At the GFN1-xTB (tight binding) level, BeGa2O4 (space group P21/m) (+3.6% biaxial strain in the (001) plane, other dimensions held) shows an energy relative to the unstrained cell of 23.00 meV/atom and a mean in-plane stress, positive in tension of 8.053 GPa.